crystal	symmetry	theory	ΔE_f [eV atom⁻¹]
rhombohedral AgCu7F12	R-3	r2SCAN+U	-1.60